Computed values

r²SCAN predicts that tetragonal CoOs2Au2Al4 (I4mm, tetragonal) (remark: the magnetic order is undecided) has a largest local moment of 0.78 μ_B, a saturation magnetization of 0.04 T, a magnitude of the spin polarisation P at the Fermi energy of 9 % and a magnetic energy difference ΔE = E_other − EFM (lowest-energy other order) of 0.0 meV per magnetic atom. r²SCAN predicts that Tb8CrTe13Cl (Cmc21) (remark: 4f moments left out; the magnetic order is undecided) has a largest local moment of 3.10 μ_B, a saturation magnetization of 0.05 T, a magnitude of the spin polarisation P at the Fermi energy of 20 % and a magnetic energy difference ΔE = E_other − EFM (lowest-energy other order) of 0.0 meV per magnetic atom. r²SCAN predicts that orthorhombic FeCo2NiPt2 (Cmmm, orthorhombic) has a largest local moment of 3.21 μ_B, a saturation magnetization of 1.30 T, a magnitude of the spin polarisation P at the Fermi energy of 55 % and a magnetic energy difference ΔE = E_other − EFM (lowest-energy other order) of 52 meV per magnetic atom. r²SCAN predicts that monoclinic LiMnPd14S16 (Cm, monoclinic) has a largest local moment of 3.72 μ_B, a saturation magnetization of 0.00 T and a magnetic energy difference ΔE = E_other − EFM (lowest-energy other order) of -1 meV per magnetic atom. r²SCAN+rVV10 gives trigonal Mg3VS4 (P-3m1, trigonal) (remark: the magnetic order is undecided) a largest local moment of 2.40 μ_B, a saturation magnetization of 0.09 T and a magnetic energy difference ΔE = E_other − EFM (lowest-energy other order) of -165 meV per magnetic atom. r²SCAN gives orthorhombic MnCu5Sn2 (Amm2, orthorhombic) a largest local moment of 3.83 μ_B, a saturation magnetization of 0.00 T, a magnitude of the spin polarisation P at the Fermi energy of 0.00 % and a magnetic energy difference ΔE = E_other − EFM (lowest-energy other order) of -30 meV per magnetic atom. HSE predicts that monoclinic CoOsO4 (C2/m, monoclinic) has a largest local moment of 2.57 μ_B, a saturation magnetization of 0.00 T and a magnetic energy difference ΔE = E_other − EFM (lowest-energy other order) of -21 meV per magnetic atom. r²SCAN predicts that tetragonal KCo4Al2As2 (P4/mmm, tetragonal) has a largest local moment of 0.88 μ_B, a saturation magnetization of 0.00 T, a magnitude of the spin polarisation P at the Fermi energy of 0.00 % and a magnetic energy difference ΔE = E_other − EFM (lowest-energy other order) of -18 meV per magnetic atom. r²SCAN gives monoclinic Cr3Si5B (C2, monoclinic) (remark: the magnetic order is undecided) a largest local moment of 0.49 μ_B, a saturation magnetization of 0.12 T, a magnitude of the spin polarisation P at the Fermi energy of 82 % and a magnetic energy difference ΔE = E_other − EFM (lowest-energy other order) of 0.0 meV per magnetic atom. r²SCAN predicts that MoCoSi (P-62m) has a largest local moment of 1.09 μ_B, a saturation magnetization of 0.48 T, a magnitude of the spin polarisation P at the Fermi energy of 15 % and a magnetic energy difference ΔE = E_other − EFM (lowest-energy other order) of 35 meV per magnetic atom. r²SCAN predicts that hexagonal Pr4Ni25 (P6/mmm, hexagonal) (remark: 4f moments left out) has a largest local moment of 0.87 μ_B, a saturation magnetization of 0.32 T, a magnitude of the spin polarisation P at the Fermi energy of 65 % and a magnetic energy difference ΔE = E_other − EFM (lowest-energy other order) of 14 meV per magnetic atom. HSE06+D3 predicts that tetragonal AgPb3F8 (P4/mbm, tetragonal) has a largest local moment of 0.61 μ_B, a saturation magnetization of 0.00 T and a magnetic energy difference ΔE = E_other − EFM (lowest-energy other order) of -1 meV per magnetic atom. r²SCAN+rVV10 predicts that CuMgZnTe3 (C2/m) has a largest local moment of 0.16 μ_B, a saturation magnetization of 0.00 T, a magnitude of the spin polarisation P at the Fermi energy of 0.00 % and a magnetic energy difference ΔE = E_other − EFM (lowest-energy other order) of -4.1 meV per magnetic atom. r²SCAN+rVV10 gives triclinic MoIn31Sn16SbTe15 (P1, triclinic) a largest local moment of 1.65 μ_B, a saturation magnetization of 0.00 T and a magnetic energy difference ΔE = E_other − EFM (lowest-energy other order) of -6 meV per magnetic atom. r²SCAN gives hexagonal Ta2Co3Al (P6_3/mmc, hexagonal) a largest local moment of 1.21 μ_B, a saturation magnetization of 0.24 T, a magnitude of the spin polarisation P at the Fermi energy of 12 % and a magnetic energy difference ΔE = E_other − EFM (lowest-energy other order) of -29 meV per magnetic atom. r²SCAN predicts that LiCo6Ni4 (P-3m1) (remark: the magnetic order is undecided) has a largest local moment of 1.91 μ_B, a saturation magnetization of 1.30 T, a magnitude of the spin polarisation P at the Fermi energy of 61 % and a magnetic energy difference ΔE = E_other − EFM (lowest-energy other order) of 1 meV per magnetic atom. When Fe3Co7 (Im-3m) is measured, the saturation magnetisation is 1.933 T (298 K). r²SCAN gives tetragonal Fe3Co7 (P4/mmm, tetragonal) a largest local moment of 2.99 μ_B, a saturation magnetization of 2.25 T, a magnitude of the spin polarisation P at the Fermi energy of 66 % and a magnetic energy difference ΔE = E_other − EFM (lowest-energy other order) of 137 meV per magnetic atom. r²SCAN predicts that tetragonal NaSr2Co8Al6Ge2 (P4/mmm, tetragonal) has a largest local moment of 0.79 μ_B, a saturation magnetization of 0.00 T, a magnitude of the spin polarisation P at the Fermi energy of 0.00 % and a magnetic energy difference ΔE = E_other − EFM (lowest-energy other order) of -7.6 meV per magnetic atom. r²SCAN+U+rVV10 predicts that triclinic NaAgNi2V2O8 (P-1, triclinic) has a largest local moment of 1.68 μ_B, a saturation magnetization of 0.00 T and a magnetic energy difference ΔE = E_other − EFM (lowest-energy other order) of -26 meV per magnetic atom. r²SCAN gives cubic ZrTaCo4 (F-43m, cubic) a largest local moment of 1.44 μ_B, a saturation magnetization of 0.72 T, a magnitude of the spin polarisation P at the Fermi energy of 45 % and a magnetic energy difference ΔE = E_other − EFM (lowest-energy other order) of 28 meV per magnetic atom. r²SCAN predicts that orthorhombic MgCoSnO4 (Imma, orthorhombic) has a largest local moment of 2.48 μ_B, a saturation magnetization of 0.00 T and a magnetic energy difference ΔE = E_other − EFM (lowest-energy other order) of -12 meV per magnetic atom. r²SCAN+U+rVV10 gives rhombohedral nickel(II) hexafluorosilicate (NiSiF6) (R-3, rhombohedral) (remark: the magnetic order is undecided) a largest local moment of 1.78 μ_B, a saturation magnetization of 0.28 T and a magnetic energy difference ΔE = E_other − EFM (lowest-energy other order) of 0.0 meV per magnetic atom. r²SCAN gives triclinic GdCuGe24Si32P5H (P1, triclinic) (remark: the magnetic order is undecided) a largest local moment of 6.83 μ_B. r²SCAN+rVV10 predicts that triclinic LiCr4Mo(CO)20(C2HNF2)3(CN)F2 (P1, triclinic) (remark: the magnetic order is undecided) has a largest local moment of 1.86 μ_B, a saturation magnetization of 0.05 T and a magnetic energy difference ΔE = E_other − EFM (lowest-energy other order) of 0.0 meV per magnetic atom.